Calculations on Cd2HgZnS4 in Pm with PET-OMat-S (machine-learned potential) yield a compression modulus of 55 GPa.